{"formula": "Ag2SiTe3", "sg": "Cmc21", "case": "(0 1 0) surface plane, 7.6 Å thick film", "xc": "HSE06", "ionization potential [eV]": 5.67}
{"formula": "Ga2BAs3", "sg": "I-4m2", "case": "(1 0 0) surface plane, 9.4 Å thick film", "xc": "HSE06", "ionization potential [eV]": 4.97}
{"formula": "Cs3Te2Se2", "sg": "P-1", "case": "(1 1 0) surface plane, 8.8 Å thick film", "xc": "PBEsol", "ionization potential [eV]": 3.28}
{"formula": "Ca2AlBiO6", "sg": "P21/c", "case": "(0 1 0) surface plane, 11.1 Å thick film", "xc": "r²SCAN", "ionization potential [eV]": 6.11}
{"formula": "YClBr2", "sg": "C2/m", "case": "atomically thin sheet, 3 monolayers", "xc": "LDA", "ionization potential [eV]": 7.73}
{"formula": "CuBSSe", "sg": "Cc", "case": "(010) surface, 7.2 Å film", "xc": "PBEsol+D3(BJ)", "ionization potential [eV]": 5.17}
{"formula": "Zr2TiGeO8", "sg": "Cmmm", "case": "(0 1 0) surface plane, 10.0 Å thick film", "xc": "r²SCAN+D3(BJ)", "ionization potential [eV]": 7.02}
{"formula": "InAlSb2", "sg": "P-4m2", "case": "(1 0 0) surface plane, 15.7 Å thick film", "xc": "r²SCAN", "ionization potential [eV]": 4.82}
{"formula": "Cu2HgSiS3Se", "sg": "Cm", "case": "(0 1 0) surface plane, 7.8 Å thick film", "xc": "PBEsol", "ionization potential [eV]": 5.68}
{"formula": "SiC", "sg": "R3m", "case": "atomically thin sheet, 1L", "experimental value": "SiC (phase not stated): ionisation energy 6.46 eV (p-type; sum of electron affinity and band gap)", "xc": "r²SCAN+rVV10", "ionization potential [eV]": 5.19}
{"formula": "Mg2CdZnSe4", "sg": "I-42m", "case": "(1 0 0) surface plane, 5.9 Å thick film", "xc": "HISS", "ionization potential [eV]": 6.93}
{"formula": "Ga2NP", "sg": "Pmc21", "case": "(1 1 0) surface plane, 6.1 Å thick film", "xc": "HSE06", "ionization potential [eV]": 6.04}
{"formula": "SnHgSe2", "sg": "R3m", "case": "atomically thin sheet, 2 monolayers", "xc": "rev-vdW-DF2", "remark": "doubtful", "ionization potential [eV]": 4.58}
{"formula": "SnPt2O6", "sg": "C2/m", "case": "atomically thin sheet, 2 monolayers", "xc": "HISS+SOC", "ionization potential [eV]": 9.01}
{"formula": "FrNa2Bi", "sg": "Pmmn", "case": "(0 1 0) surface plane, 7.6 Å thick film", "xc": "MS-B86bl", "ionization potential [eV]": 2.55}
{"formula": "CdCo2F6", "sg": "P-31m", "case": "(10-11) surface plane, 13.2 Å thick film", "xc": "HISS", "ionization potential [eV]": 8.59}
{"formula": "SnTeS4", "sg": "P2/m", "case": "atomically thin sheet, 2 monolayers", "xc": "HSE06+D3", "ionization potential [eV]": 6.28}
{"formula": "Cd4ZnSe2Te3", "sg": "R3m", "case": "(11-20) surface plane, 6.6 Å thick film", "xc": "PBEsol", "ionization potential [eV]": 5.40}
{"formula": "SrAu2SnS4", "sg": "I222", "case": "(010) surface, 7.6 Å film", "xc": "PBEsol", "ionization potential [eV]": 5.67}
{"formula": "LaBiO2Se", "sg": "P21/m", "case": "(0 1 0) surface plane, 6.1 Å thick film", "xc": "HSEsol+SOC", "ionization potential [eV]": 4.87}
{"formula": "CsCaSbCl6", "sg": "P312", "case": "(11-20) surface plane, 10.5 Å thick film", "xc": "optPBE-vdW", "ionization potential [eV]": 6.91}
{"formula": "LiAlP2S6", "case": "Pb substituting for P (PbP) in a sheet, 1 in every 8 substituted", "xc": "PBEsol+D3(BJ)", "ionization potential [eV]": 6.19}
{"formula": "MgBe2P2", "sg": "P-3m1", "case": "(11-20) surface plane, 5.4 Å thick film", "xc": "PBEsol", "ionization potential [eV]": 5.05}
{"formula": "IrAsTe", "sg": "P213", "case": "(0 0 1) surface plane, 15.4 Å thick film", "xc": "BLYP", "ionization potential [eV]": 4.49}